First-principles data

- amorphous In-Ga oxide (In:Ga = 2:1), O vacancy (charge +2): r2SCAN (remark: not checked against measurements; a learned potential made the glass; without the cell's charged background, about 0.2 eV higher per unit of positive charge; with the core hole its sign may differ; some sites aren't minima in HSE06; some sites include a lasting rearrangement of the glass) initial-state O 1s ⟨EB(with defect) − EB(without defect)⟩ over the same O atoms within 4 Å of the defect (average of 35 sites) 0.18 eV, initial-state O 1s core-level shift (CLS) in binding energy, averaged over O within a 4 Å radius of the defect versus the same atoms in the pristine host, lowest among 35 defect sites -0.15 eV, O 1s core-level shift ΔEB in the initial-state approximation, averaged over all O within 4 Å of the defect and referenced to those atoms without the defect (highest value among 35 sites) 0.38 eV
- amorphous GaZnO_x (Ga/Zn = 1/5), Zn atom (bonded to 4 O; 2.81 Å from the defect) at an O vacancy holding one H (charge +1; as H on metal; the missing O was bonded to 1 Ga and 3 Zn; nearest metals Zn at 1.9 Å, Ga at 2.0 Å, Zn at 2.0 Å, Zn at 2.4 Å and Zn at 3.1 Å): LAK on r2SCAN geometries (remark: such values missed their lab check; a learned potential made the glass) ⁶⁷Zn NQCC (C_Q) 17.2 MHz
- cubic scandium nitride (Fm-3m), sheared along [1-10] on (110), cell otherwise free to relax: r2SCAN (remark: past the first instability in r2SCAN) relative volume change at 7% shear strain 0.8 %, relative volume change at 10.5% shear strain 1.7 %, relative volume change at 14% shear strain 3.0 %, relative volume change at 17.5% shear strain 4.6 %, relative volume change at 21% shear strain 6.4 %, relative volume change at 24.5% shear strain 8.4 %
- one additional C atom incorporated in an amorphous Ti42C17N41 matrix, averaged over structural models, ZPE neglected: RPBE on rescaled r2SCAN geometries (remark: not checked against measurements; the glass itself settled at a site, which makes this unsure; a most stable site has a host atom moved to another place, and a lower one may have been missed; an unconverged hop may be higher; the glass itself settled at a saddle, which makes this unsure; one hop may have a higher saddle; exchange with the host's own atoms wasn't searched, and may be easier; for H in metallic glasses such barriers are mostly above the measured ones; a learned potential made the glass) activation energy for diffusion 2.94 eV